Simulation summary

- tetragonal Mn$_{8}$B$_{3}$C [No. 89]: DFT (PBEsol) bulk modulus 355 GPa
- ScBi2SbS6 [P1], +1.2% uniaxial strain along [001]: DFT (r2SCAN) strain-induced change in total energy 0.535 meV atom⁻¹, σ (uniaxial, tension positive) 0.486 GPa
- ZnO (zinc oxide), -0.8% biaxial strain parallel to (11$\bar{2}$0): PET-OMAD-S (machine-learned potential) strain-induced change in total energy 0.870 meV atom⁻¹, half-trace of the in-plane stress tensor (compression negative) -1.421 GPa
- tetragonal TiPdAu [No. 107], -1% biaxial strain parallel to (110): DFT (r2SCAN) unit-cell parameter a 3.349 Å, c 8.427 Å, mass per unit volume 12.35 g cm⁻³, average nearest-neighbour interatomic distance 2.700 Å, shortest Ti–neighbor distance in the first coordination shell 2.689 Å, first-shell Ti bond distance (max.) 2.903 Å